| compound | space group | functional | result |
|---|---|---|---|
| Ba7B4Se13 | C2/c, No. 15 | r²SCAN+rVV10 shifted to the HSE06 gap | refractive index n for 589 nm light polarised at 40° to the c axis 2.39; RI at 589 nm (vibration direction 40° from a) 2.40; refractive index n_b at 589 nm 2.47 |
| Hf3CuZn3 | Imm2 | DFT-r2SCAN | average atomic basin volume of hafnium from Bader analysis 16.6 Å^3; average atomic basin volume of copper from Bader analysis 16.7 Å^3; average atomic basin volume of zinc from Bader analysis 17.9 Å^3 |
| PuSnBr5 | P21/m | r²SCAN+rVV10 | zz component of the Sn electric-field-gradient tensor in its principal axis system -4.05 ×10²¹ V/m²; EFG asymmetry (Sn) 0.89 |
| C6H5NO7PbS | P-1 | r²SCAN+rVV10 | band-gap shift per unit pressure -67.7 meV/GPa; calculated bandgap volume deformation potential α_V 1.47 eV; calculated direct band gap deformation potential ∂E_g,dir/∂ln V 1.46 eV; bulk modulus −V(∂P/∂V) 21.8 GPa |
| delta-Pd2Al3 | - | DFT-r2SCAN | interband contribution to ε_2 at 3 eV 8.6; interband contribution to ε_2 at 5 eV 7.2 |
| TiNb2Mo6 | P-1, No. 2 | DFT-r2SCAN | average Bader charge of Ti 1.13 e; average Bader charge of Nb 0.46 e; average Bader charge of Mo -0.34 e |
| Sc4ZrIn5 | P4/mmm, No. 123 | DFT-r2SCAN | Sc 3d PDOS at E_F (states/eV/Sc atom) 0.76; Zr 4d PDOS at E_F (states/eV/Zr atom) 0.87; In 5s PDOS at E_F (states/eV/In atom) 0.019; In 5p PDOS at E_F (states/eV/In atom) 0.15 |
| BaZnCm2S5 | I4/mcm, No. 140 | DFT-r2SCAN | ΔH_f -2.02 eV atom⁻¹ |
| Y2Pd4SnGe3 | P-4m2, No. 115 | DFT-r2SCAN | shear modulus μ 31.1 GPa; Young's modulus 85.9 GPa; Poisson coefficient 0.38; calculated density 8.20 g/cm^3; bulk modulus −V(∂P/∂V) 116 GPa; A_U 0.61 |
| CaZrBi2 | R-3m, No. 166 | r²SCAN+rVV10 | bulk elastic modulus 55 GPa |
| RbSbCl4 | P21/c | r²SCAN+rVV10 | ΔH_f -1.53 eV atom⁻¹ |
| CaMgHgF6 | P42nm | DFT-r2SCAN | first-neighbor distance r(Mg–F) 2.00 angstrom; first-neighbor distance r(Ca–F) 2.23 angstrom; first-neighbor distance r(Hg–F) 2.27 angstrom |